First-principles data

## Ba2PdNiSb2 (P-6m2), +2.4% biaxial strain in the (0001) plane
r2SCAN results
cell volume per atom: 30.2 A^3/atom

## Sn4GeTe5 (I4/mmm, tetragonal), -1.5% uniaxial strain along [001]
MS0 results
cell volume per atom: 29.9 A^3/atom

## Mo2CoNi2Si4 (P3m1)
SCAN results
DOS within ~0.2 eV of E_F: 0.425 states/eV per atom

## CdHgS2 (Pna21, orthorhombic), +0.75% biaxial strain in the (001) plane
mTASK results
hole effective mass (harmonic mean over directions): 0.357 m_e

## MgLi4P2 (Cmmm, orthorhombic)
rev-vdW-DF2 results
cell volume per atom: 16.6 A^3/atom

## Al2ZnN (Cmcm, orthorhombic)
BEEF-vdW results
DOS within ~0.2 eV of E_F: 0.203 states/eV per atom

## MgAg2TeSe4 (Imma, orthorhombic), +1% biaxial strain in the (010) plane
SevenNet-0 (machine-learned potential) results
cell volume per atom: 23.4 A^3/atom

## PbTi3O7 (P21/m, monoclinic), -1.5% uniaxial strain along [010]
r2SCAN results
strain energy: 2.032 meV atom⁻¹
stress along the uniaxial loading direction (positive for tension): -3.449 GPa